| Compound | Symmetry | Theory | Calculated band gap [eV] |
|---|---|---|---|
| sodium pyrosilicate | P1, #1 | HSE06 | 5.0 |
| TcVBr2Cl4 | Cm, #8 | r2SCAN+U+rVV10 | 1.0 |
| zinc-blende CoO | F-43m | HSE06 | 2.4 |
| lithium azide (LiN3) | C2/m | HSE06 | 5.1 |
| barium manganese sulfide (BaMn2S2) | I4/mmm, #139 | PBE | 0.0 |
| mercury nickel palladium sulfide (Hg2NiPdS4) | C2/c, #15 | HSE06 | 1.9 |
| YCo | Pm-3m | r²SCAN | 0.0 |
| NaHgTl2 | P4/mmm | r²SCAN | 0.0 |
| aluminum antimonate | I4_1md, #109 | DD-r2SCANH with spin-orbit coupling | 5.0 |
| La2C3N6 | C2/m, #12 | HSE06 | 3.8 |
| La3CI2 | C2/m, #12 | r2SCAN+rVV10 | 0.0 |
| barium strontium iridium oxide (Ba2SrIrO6) | C2/m, #12 | PBE | 0.3 |